Simulation summary

formula  symmetry  theory  effective mass of electrons [m_e]
Cs2RuBr2Cl4  I4/mmm  r²SCAN+rVV10  19.00